First-principles data

When aqueous [TeO(H3SiO4)(OH)4]⁻ (octahedral, singlet, ligand bound by 1 O, protonated at O ×3; ligand, in any protonation state: silicate) is calculated with B3LYP-D4/C-PCM with 12 explicit outer waters, the d_av(Te–O_ligand) is 2.002 Å, the average Te–O distance to the oxo ligands is 1.888 Å, the mean Te–OH bond distance is 1.988 Å, the number of H-bonds donated to outer-shell waters is 6 and the n_HB accepted from outer-shell waters is 8.
When Mo(NMe2)4 adsorbed on hydroxylated anatase TiO2(001), with 4.7 terminal OH per nm² (coverage 0.78 per nm², intact) is calculated with r2SCAN+rVV10 (remark: the gap nearly closes, so it's sensitive to the cell and method; the real surface's reconstruction is left out), the d_min(N_ads-Ti_surf) is 2.15 Å, the d_min(Mo_ads-O_surf) is 2.05 Å, the largest Mo-N bond length change upon adsorption is 0.205 Å, the largest C-N bond length change upon adsorption is 0.022 Å and the largest C-H bond length change upon adsorption is -0.010 Å.
We ran RPBE ΔSCF on r2SCAN+rVV10 geometries on a surface Ru atom (bonded to 6 Al and 4 Ru, and to C and O of the adsorbate; 0.1 Å above the adsorbate-free surface's top heavy atom; one of 2 alike) beside intact adsorbed Co(CO)3(NO) on clean (110) surface of RuAl (θ = 1.00 nm⁻²) (remark: its lab check passed, but had no case like this; at best metastable, as a reacted form is lower) and found that its Ru 3d5/2 relative binding energy (substrate line set to zero) is 0.17 eV.
We ran B2GP-PLYP-D3(BJ)//ωB97X-D3(BJ) on the gas-phase ion-pair formation e⁻ + Me2SO → CH3S(O)CH2⁺ (rearranged) + H⁻ + e⁻ (parent molecule: dimethyl sulfoxide) (remark: not checked against measurements) and found that its thermochemical threshold E_th(0 K) is 10.95 eV.
We ran HSE06 on a B_Ga-Nᵢ pair in GaN (charge +1, spin 1, about Cs symmetry, nucleus: Ga with 4 N at 1.90 to 1.96 Å, 2.74 Å from the atom with the most spin, mean of 2 alike) (remark: the isotropic part lacks core polarization) and found that its smallest-magnitude principal value of the ⁶⁹Ga hyperfine tensor is 44.8 MHz, its ⁶⁹Ga A-tensor eigenvalue of intermediate magnitude is 45.0 MHz and its ⁶⁹Ga principal hyperfine coupling constant (largest in magnitude) is 77.2 MHz.
We ran LDA on wurtzite AlN doped with Be on 6.25% of cation sites and charge-compensated by vacancies on 2.08% of the N sites (zero stress, one Al₄₅Be₃N₄₇ special quasirandom structure (SQS)) (remark: not checked against measurements) and found that its unit-cell parameter a is 3.085 Å and its c-axis lattice parameter is 4.920 Å.
When 4H-SiC (P63mc) with a substitutional Al concentration of 1.3×10²¹/cm³ (2.78% of C lattice sites) (neutral dopant in a periodic supercell, quasi-cubic site with 4 Si neighbors, undoped r2SCAN lattice parameters, 3m site symmetry, without SOC) is calculated with r2SCAN (remark: not checked against measurements; another form is close in energy, and other methods may prefer it), the shift due to doping of the lowest-energy majority-spin level arising from the splitting of the valence band maximum (VBM) is -0.174 eV, the spectral weight carried by the lowest level split from the top of the valence band, for majority spin is 78 %, the doping-induced energy shift of the second-lowest VBM sublevel, majority spin is 1.340 eV and the share of the valence-band-edge spectral weight in its second-lowest split component (majority spin) is 15 %.
We ran ωB97M-V//ωB97X-D3(BJ) on the gas-phase dissociation Ti(OEt)⁺ → Ti + OEt⁺ (rearranged) (remark: not checked against measurements; a ground state's spin is unsure) and found that its dissociation energy D_0 is 4.07 eV.